Am2Gd3O10 (C2/m) was studied in r²SCAN, where its cell volume per atom equals 12.9 Å³/atom.

Within r2SCAN+rVV10, Y2Sc2BiSb (I4mm) is found to have a cell volume per atom of 26.2 Å³/atom.

Bi3KO4Cl2 (Cmcm) was studied in r²SCAN, where its cell volume per atom equals 19.7 Å³/atom.

Within r²SCAN, PbB2F8 (C2/m) is found to have a cell volume per atom of 11.7 Å³/atom.

Within r²SCAN, Sn5IrLa (P4/mmm) is found to have a cell volume per atom of 24.9 Å³/atom.

Sr2Pd3Si5 (Ibam) was studied in r²SCAN, where its cell volume per atom equals 18.3 Å³/atom.

Within r2SCAN+rVV10, C11H8Cl3HgN3O (P-1) is found to have a cell volume per atom of 11.8 Å³/atom.

Within r²SCAN, Sc5Ru4Ga (P4/mmm) is found to have a cell volume per atom of 16.8 Å³/atom.

Within r²SCAN, GaMnMg (P21/m) is found to have a cell volume per atom of 17.2 Å³/atom.

CuPd2Zr2 (P4/mbm) was studied in r²SCAN, where its cell volume per atom equals 18.1 Å³/atom.

Within r2SCAN+U, Mn4CaO8 (C2/m) is found to have a cell volume per atom of 13.1 Å³/atom.

Within r²SCAN, Pb2NaIO6 (Fm-3m) is found to have a cell volume per atom of 13.6 Å³/atom.